At the r2SCAN meta-GGA level, EuGdAl3O7 (space group P21, #4) shows an effective mass of electrons of 0.77 m_0.
According to r2SCAN meta-GGA, Li2LaTa2O7 (space group I4/mmm, #139) has a Fermi-level density of states of 0.11 per eV per atom.